DFT results

sphalerite-type CdTe, Na replacing Cd (Na_Cd), charge -1, atom: Cd with 4 Te at 2.79 to 2.86 Å, 4.7 Å from the defect | PBEsol ΔSCF on r2SCAN geometries (remark: such values missed their lab check, which had only other elements) | Cd 3d core-level shift (CLS) referenced to the ideal bulk crystal: -0.28 eV